Calculated properties

We ran LDA on HfSnS4 (P2/m) (remark: doubtful: it includes the strain energy of another functional's geometry) and found that its mixing energy relative to HfS2 and SnS2 in the P-3m1 structure is 68.88 meV per atom.